Computed values

compound  case  theory  remark  result
α-quartz SiO2(0001) with 9.7 F per nm²  etch step (*O)2SiF2 + HF(g) + H2O(g) → (*O)SiF3 + *OH + H2O(g) (HF breaking the Si-O back bond, with H2O as the proton's relay), 1.44 nm² cell  rev-vdW-DF2//r²SCAN+rVV10  r2SCAN+rVV10 missed its lab check on barriers; a barrierless path may exist; the saddle may be that of another motion  E_a (from the adsorbed state) 0.77 eV; energy of the transition state with respect to the infinitely separated reactants 0.04 eV; reverse activation barrier with respect to the adsorbed final state 0.55 eV
beta-Si3N4 (0001) surface, 6.0 NH2/nm² + 6.0 NH/nm²  reaction N-SiH2(NEt2)* + NH2 → N-SiH(NH2)(NEt2)* + H (ligand's substitution by a radical; following N-H* + SiH2(NEt2)2 → N-SiH2(NEt2)* + HNEt2; the grafted Si is bonded to one NH of the surface), cell cross-section 1.50 nm² parallel to the surface  rev-vdW-DF2//r²SCAN+rVV10  not checked against measurements; a barrierless path may exist; a higher saddle may lie on the way; a lower path may exist; an electron probably moves on adsorption; the surface has already gained unpaired spins  E_a from the adsorbed state 0.51 eV
I-Si(100) surface (2×1, 1 I on each dimer atom)  etch step (*Si)2(*SiI)SiI + HCl(g) → (*Si)2SiICl + *SiHI (HCl breaking the Si-Si dimer bond), computational cell spanning 1.18 nm² in the surface plane  RPBE//r²SCAN+rVV10  r2SCAN+rVV10 missed its lab check on barriers; includes the strain of a crowded layer  E_a (from the adsorbed state) 3.20 eV; energy of the transition state with respect to the infinitely separated reactants 3.19 eV; reverse barrier 1.18 eV
H-Ge(111) surface with each top Ge atom singly terminated  etch step (*Ge)SiH2Cl + HF(g) → *GeH + SiH2ClF(g) (HF breaking the last Si-Ge back bond), computational cell spanning 1.25 nm² in the surface plane  HSE06-D3(BJ)//r²SCAN+rVV10 with a CCSD(T) cluster correction  r2SCAN+rVV10 missed its lab check on barriers  E_a (from the adsorbed state) 1.81 eV; energy of the transition state with respect to the infinitely separated reactants 1.63 eV; reverse activation barrier with respect to the adsorbed final state 2.75 eV
α-AlF3(01-12) at its sixfold site  ligand transfer F* + Al(C2H5)3 → C2H5* + AlF(C2H5)2, which hands C2H5 to a top Al atom (originally bonded to 6 F), 1.92 nm² cell  RPBE//r²SCAN+rVV10  r2SCAN+rVV10 missed its lab check on barriers; a higher saddle may lie on the way; a lower path may exist  E_a from the adsorbed state 1.17 eV; E_TS − E_separated reactants 1.11 eV; reverse barrier height referenced to the adsorbed products 0.55 eV
(2×1)-reconstructed Si0.5Ge0.5(100) surface with each dimer atom capped by a single hydrogen atom  reaction Si-H* + Sn(NMe2)4 → Si-Sn(NMe2)3* + HNMe2 (ligand exchange on a hydrogen-ended surface), cell cross-section 1.22 nm² parallel to the surface  r²SCAN+rVV10  not checked against measurements; one random arrangement of the alloy; the saddle may be that of another motion  E_a from the adsorbed state 0.49 eV; E_TS − E(separated reactants) -0.18 eV; E_b,rev referenced to the adsorbed products 0.61 eV